Calculated properties

Within DD-PBE0 on HSE06 geometries, the O–Li complex (O(N)–Li(Ga)) in wurtzite GaN (charge +1, spin 1, about C1 symmetry, nucleus: Ga with 4 N at 1.92 to 1.95 Å, 1.95 Å from the atom with the most spin) (remark: the isotropic part lacks core polarization) is found to have a ⁶⁹Ga isotropic hyperfine coupling of -49.7 MHz and a dipolar hyperfine coupling T(⁶⁹Ga) (A∥ = A_iso + 2T) of 0.88 MHz. Within HSE06, Te-site C (C(Te)) in ordered Mg₀.₇₅Cd₀.₂₅Te in P4̄3m, cubic (an ordered alloy) (remark: this charge state isn't settled) is found to have a r_min(C–Mg), charge state q = -1 of 2.17 Å, a C displacement from the ideal lattice site, charge state -1 of 0.05 Å, a r_min(C–Mg), charge state q = -2 of 2.08 Å and a C displacement from the ideal lattice site, charge state -2 of 0.14 Å. Al on Si's site with added H near the interface of nitrided SiO2 on 4H-SiC(11-20) (2.1 Å into the 4H-SiC from interface 1) was studied in HISS (remark: one site in one model; one charge is only metastable; the passivant doesn't stay bonded at the defect; its depth differs with its charge; the same calculation in HSE06 missed its lab check), where its trap energy E_T − E_V for the 0/-1 transition, with E_V of 4H-SiC equals 5.29 eV. 2H-stacked MoTe₂ (P63/mmc) in which vanadium substitutes for 3.12% of the molybdenum atoms (impurity density 4.1×10²⁰ cm⁻³) (bulk layered crystal, periodic array of neutral dopants, at the undoped r2SCAN+rVV10 lattice, no spin-orbit coupling) was studied in TASK on r2SCAN+rVV10 geometries (remark: not checked against measurements), where its ΔE on doping of the lowest split VBM level equals -0.268 eV, its spectral weight in the lowest-energy level arising from valence band edge splitting equals 7 %, its ΔE on doping of the 2nd-lowest split VBM level equals 0.059 eV and its second-lowest-sublevel spectral weight of the split valence band edge E_v equals 91 %. Within r2SCAN+rVV10, the reaction Si-Si + HCl → Si-Cl + H-Si of one molecule with one Si-Si bond in amorphous SiOₓ with x = 1.75 (modelled as Si40O70) (at one 2.38 Å bond picked as typical, with the attacked Si bonded to 3 O and 1 Si, and the leaving Si to 3 O and 1 Si at angles of 107°, 108° and 118° to the bond, at the transition state) (remark: the glass is a bond-switching model; other bonds change too) is found to have an imaginary normal-mode frequency with the remainder of the glass matrix immobilized of 853 1/cm, a distance between the attacked and leaving Si atoms of 2.75 Å, a separation between the Si under attack and the incoming molecule's Cl of 2.79 Å, a separation between the incoming molecule's Cl and the transferred H of 1.76 Å and a distance between the leaving Si and the transferred H of 1.87 Å. Within r2SCAN on r2SCAN+rVV10 geometries, an O atom (in AlClHO; bonded to H and Al, and to Hf of the surface) of the adsorbed product of the step O-AlMeCl* + H2O → O-AlCl(OH)* + CH4 (earlier: AlMe2Cl monomer binds at O-H and loses Me as CH4) on hydroxylated (1̄11) surface of monoclinic HfO₂ with 2.3 terminal and 2.3 bridging OH groups per nm² (coverage 0.76 per nm²) (remark: the product may have lower forms) is found to have an O Bader charge (ground state) of -1.43 e, a Bader charge on O in the core-hole state, including the charge of the hole of -1.01 e and a Bader electrons gained by the adsorbate upon core-hole creation (overestimates the charge transfer) of 0.20. Mg on Ge's site in alpha-quartz GeO2 in P3121 (net spin 4 μB at charge +2 and 3 μB at charge +1, in a metastable form at charge +1) was studied in HISS + one-dimensional multiphonon theory with HSE06 coupling (remark: it has rearranged away from the named sites; the same atoms are lower as another defect; the spin is unsure; a real capture probably passes through an excited state; the repulsion is overstated; such values missed their lab check badly, and real capture can be far faster), where its direct multiphonon hole capture cross-section at 300 K, charge state +1 equals 1.2e-23 cm². Within LDA, antipolar orthorhombic (Pbca) HfO2 with Ce on 12.5% of the cation sites (clamped to the polar phase's (111) plane at -2% biaxial strain, in its own lowest orientation, one quasi-random Hf28Ce4O64 cell) (remark: not checked against measurements) is found to have a shortest pseudocubic lattice parameter of 4.986 Å, an intermediate edge length of the pseudocubic cell of 5.033 Å and a length of the longest pseudocubic cell edge of 5.170 Å. Within rev-vdW-DF2, H adsorbed on the Al/Co-terminated (110) surface of CoAl with 4.4 preadsorbed O atoms per nm² (0.91 nm² cell) (remark: this method missed its lab check on clean surfaces; the layer rearranges into a lower form than its reference) is found to have a formation energy relative to H₂(g) of -0.76 eV and a ΔΔE_ads vs. clean surface (positive = weaker binding) of -0.03 eV. Within r2SCAN, Ga-site Cu (Cu(Ga)) in CuAu-type In₀.₅Ga₀.₅As (net spin 1 μB at charge -1 and 0 μB at charge -2) (remark: one charge would lose its carrier to a band; from an extrapolated curve; such barriers missed their lab check, and real ones can be far lower) is found to have an electron capture barrier E_b (classical, CCD, initial charge state q = -1) of 0.08 eV and a classical barrier for hole capture at charge state -2 (configuration-coordinate diagram) of 0.40 eV. the reaction CH3OH* → CH2OH* + H* on Ir(211) precovered with 1.6 hfac per nm² (1.82 nm² cell, hfac: hexafluoroacetylacetonate) was studied in harmonic transition-state theory on RPBE//rev-vdW-DF2 (remark: any barrier to entering the layer is left out), where its log10 γ (reaction probability per gas-phase collision with the surface, no blocking by the layer, 300 °C) equals -2.3. Within r2SCAN, Ce-doped polar orthorhombic Hf₀.₅Zr₀.₅O₂ (Pca2₁) with Ce on 12.5% of cation sites ((001) film at -2% biaxial strain, one quasi-random Hf14Zr14Ce4O64 cell, uniform polarization reversal through the tetragonal structure) (remark: the same calculation in r2SCAN+rVV10 missed its lab check; real films switch at far lower fields) is found to have an E_c,int from the path's maximum slope, forward direction of 10.6 MV/cm and an intrinsic coercive field from the maximum slope of the switching path, backward of 9.6 MV/cm.